Compound, Space group, System, Method, Volume [Å³/atom]
Cu2Ca3O4Cl2, I4/mmm, -1% (001) biaxial strain, DFT (PBE), 15
In2CuAg, Pmmm, -, DFT (PBEsol), 18